Computed values

Crystal & Space group & Functional & Atomic volume [A^3/atom] \\
\hline
RbInSiO4 & P31c & r²SCAN & 17.2 \\